Calculated properties

With GGA-PBEsol, we obtain for TiHfSr₂O₆ [#87] ((001) in-plane biaxial strain of +2.4%) (remark: doubtful) a harmonic average of the effective mass of holes over crystal directions of 1.649 m_0 and an elastic strain energy of 13.28 meV per atom.

With GGA-PBEsol, we obtain for NiCoSi₄ [#123] ((001) in-plane biaxial strain of -1.5%) an a-axis lattice constant of 3.718 Å, a c-axis lattice parameter of 5.423 Å, a crystallographic density D_x of 5.095 g/cc, a mean nearest-neighbour distance of 2.291 Å, a shortest Co–neighbor distance in the first coordination shell of 2.286 Å and a maximum first-shell Co–neighbour separation r_max of 2.286 Å.

With GGA-PBE, we obtain for Ni₂Fe₅ [#12] ((001) in-plane biaxial strain of -1.2%) a near-Fermi-level density of states (DOS, window half-width ≈ 0.2 eV) of 1.038 states/eV per atom, a spin polarization near the Fermi level of -39.78 %, a maximum local spin moment of 2.633 μB and a half-trace of the in-plane stress tensor (compression negative) of -4.397 GPa.

Calculations on BiInAg [#44] (-2% axial strain in the [010] direction) with GGA-PBEsol yield an average volume per atom of 24 Å^3/atom.

Calculations on Co₄Fe₄CN [#123] with HSE yield a maximum local spin moment of 2.837 μB.

Calculations on Sn₃SiO₈ [#25] with HSEsol (remark: doubtful: it includes the strain energy of another functional's geometry) yield a ΔE relative to the Immm configuration of 23.28 meV per atom.

Calculations on Cu₅CdO₆ [#8] with GGA-PBEsol yield a calculated VBM–CBM gap of 0.0 eV.

Calculations on fcc aluminium with GGA-PBEsol yield a crystallographic density D_x of 2.768 g/cc, a mean nearest-neighbour distance of 2.840 Å, an a-axis lattice constant of 4.016 Å and a mean distance d_avg of the 12 nearest atoms from the Al site of 2.840 Å. Experiment gives it a density of 2.699 g/cm³ (99.996% Al) and a = 4.05 Å.

Calculations on LiFe2ZnAs2 [P4mm] (+1% uniaxial strain along [001]) with GGA-PBE yield an average Poisson strain of -0.238 %.

With vdW-DF-C09, we obtain for B20 nickel monosilicide an E_f of -0.5 eV/atom. Experimentally, NiSi (Pnma) has a formation enthalpy of -20.6 kcal/mol (298 K).

With GGA-PBE, we obtain for ScIn2AlO6 [Cm] a crystallographic density D_x of 5.391 g/cc, a mean nearest-neighbour distance of 1.997 Å, an a-axis lattice constant of 11.70 Å, a length of lattice vector b of 3.189 Å, a c-axis lattice parameter of 6.821 Å and an interaxial angle β in the conventional cell of 105.8 °.

Calculations on Zn₂Be₃Mg₃S₈ [#12] with GGA-PBE yield an electron effective mass of 0.63 m_0.